Simulation summary

Hf₃O₃N₂ in Cm, #8, point defect V_N, Wyckoff position 2a (0.82, 0, 0.06) / r²SCAN with HSE06 band edges (remark: further charges may be stable) / emission width at 300 K (hole capture at charge +1): 0.52 eV
bismuth indate in Pna2₁, #33, point defect V_O, Wyckoff position 4a (0.17, 0.16, 0.23) / r²SCAN with HSE06 band edges (remark: further charges may be stable) / emission width at 300 K (hole capture at charge 0): 0.56 eV